First-principles data

At the HSE06 level, C1 N1 Zr8 in Fm-3m shows a minimum optical phonon frequency ω$_{min}$ at the Γ point (imaginary modes negative) of 84.38 cm^-1.

At the SevenNet-l3i5 (machine-learned potential) level, O6 Sn2 Ti1 in P-31m (in the ZrSn$_2$O$_6$ lattice) shows a minimum optical phonon frequency ω$_{min}$ at the Γ point (imaginary modes negative) of -124.7 cm^-1.